Computed values

Compound & System & Method & Remark & Calculated electronic gap of the starting thin slab model, counting surface states [eV] & E_HOMO (slab, before reaction, vs. vacuum) [eV] & Vacuum-referenced lowest unoccupied eigenvalue of the slab prior to the step [eV] & Calculated HOMO–LUMO gap of the thin slab after the step (including surface states, any gaseous product removed) [eV] & Highest occupied eigenvalue of the reacted slab, referenced to the vacuum level, with no gas-phase products present [eV] & Bottom of the slab's unoccupied states relative to vacuum at the end of the step, with any evolved gas removed [eV] \\
\hline
amorphous SiO2 with an areal fluorine density of 4.1 atoms/nm² & etch step (*O)SiF3 + *Si-F → *O-*Si + SiF4(g), where the two that stay were already bonded before the step (SiF4 leaving, with a neighbour's F; once the site has reacted with 1 HF), at the Si atom initially coordinated to three F at 1.56, 1.57 and 1.57 Å and one O at 1.61 Å, breaking the 1.61 Å bond, 1.45 nm² supercell & HSE06-D3(BJ)//r²SCAN+rVV10 & one edge is a state of the slab's back; one patch of a glass that a learned potential made; one site of one small amorphous model; the surface is metastable, as it has a lower form & 7.62 & -9.85 & -2.23 & 6.55 & -9.22 & -2.67 \\